First-principles data

We ran vdW-DF2 on the (11-20) surface of Co2PdNi (P-6m2) (6.4 Å film) and found that its work function φ is 4.56 eV.
We ran HSE06 on the (100) surface of Ti2Mo2N3 (I4/mmm) (10.5 Å film) and found that its work function φ is 3.22 eV.
We ran r²SCAN+SOC on the (001) surface plane of Sc8Ta (I4/mmm) (4.5 Å film) and found that its work function φ is 3.02 eV.
We ran LDA on the (10-10) surface plane of La2Cu6P3 (P-62m) (6.2 Å film) and found that its work function φ is 3.12 eV.
We ran HSE06 on the (001) surface of LaZrCu (Cmcm) (9.9 Å film) and found that its work function φ is 3.36 eV.
When the (100) surface plane of NdIrSi3 (I4mm) (8.4 Å film) is calculated with PBEsol, the work function φ is 4.15 eV.
We ran PBEsol on the (100) surface plane of Al6P5Sb (C2) (5.9 Å film) and found that its work function φ is 5.27 eV.
We ran r²SCAN+SOC on the (001) surface plane of Pt3Ge2Si2 (C2/m) (10.0 Å film) and found that its work function φ is 4.65 eV.
We ran HSE06 on a (100) thin film of ordered W0.5Mo0.5 (about 8 Å thick, with Nb for the outermost Mo) and found that its work function φ is 4.03 eV.
We ran HSE06 on the (001) surface of Ti3Nb2C2N3 (I4/mmm) (10.8 Å film) (remark: doubtful) and found that its work function φ is 3.88 eV.
When the (010) surface plane of Hf2NiGe2 (C2/m) (7.8 Å film) is calculated with BLYP, the work function φ is 3.99 eV.
When the (110) surface of Ti3TaRu4 (P4/mmm) (8.7 Å film) is calculated with HSE06, the work function φ is 4.63 eV.